compound, space group, case, theory, remark, result
Al3GaP4, No. 215, "Zn interstitial, alloy with an ordered atomic arrangement", DD-RSH-CAM, a further charge may be stable; a lower state may be missing; this method missed its lab check, highest thermodynamically stable charge state 2 e
gaseous Ti(NMe2)2(O2CH), -, name: bis(dimethylamido)(formato)titanium, ωB97M-V//ωB97X-D3(BJ), not checked against measurements, IP_ad 6.12 eV
4H-CSi, -, "complex formed by a S atom occupying a C lattice site and the C self-interstitial, C site with quasi-cubic stacking, spin magnetic moments of 1 μB in the +3 charge state and 0 μB in the +2 charge state, with the +2 state in a metastable atomic configuration", HISS + one-dimensional multiphonon theory with HSE06 coupling, "the pair isn't bound at some charges; from an extrapolated curve; the repulsion is overstated; such values missed their lab check badly, and real capture can be far faster", "direct nonradiative multiphonon hole capture cross section at T = 300 K, initial charge state +2 4.4e-20 cm²"
a-Ga-Zn-O (cation ratio Ga:Zn = 1:1), -, "Zn atom (bonded to 4 O; 3.28 Å from the defect) at an O vacancy (charge 0; the missing O was bonded to 1 Ga and 3 Zn; nearest metals Zn at 1.6 Å, Ga at 1.6 Å, Zn at 1.8 Å, Ga at 3.0 Å and Zn at 3.0 Å)", r2SCAN, such values missed their lab check; a learned potential made the glass, ⁶⁷Zn quadrupole coupling constant (C_Q) -18.3 MHz; quadrupolar asymmetry parameter ηQ 0.41
adsorbate-free Rh(111), -, "Si atom (bonded to O and 3 C) of intact adsorbed SiMe3(OH), coverage 1.01 × 10¹⁴ cm⁻²", r2SCAN ΔSCF on r2SCAN+rVV10 geometries, "its lab check passed, but had no case like this; the hole is probably overscreened in this small cell", BE(Si 2p3/2) relative to the Fermi edge with single-line experimental calibration 101.13 eV
Mo(CO)6 adsorbed on monolayer WS2 (freestanding), -, molecularly adsorbed at 0.72 per nm², r2SCAN+rVV10, -, surface distortion energy 0.00 eV; ΔE_def of the adsorbate 0.01 eV; interaction energy of the deformed adsorbate and surface -0.38 eV; Ec^nl contribution to E_ads -0.33 eV
single Ag adatom on the Ta(100) surface, -, -, r2SCAN+rVV10, this method missed its lab check on metal adatoms, adatom binding energy relative to the free atom (negative = bound) -3.282 eV
HfO2, Pca21, "W on Hf's site, net spin 0 μB at charge +2 and 1 μB at charge +1", HISS, -, ΔQ in the one-dimensional configuration coordinate diagram (+2/+1) 2.04 amu^½ Å; largest atomic displacement between the +2 and +1 charge states 0.14 Å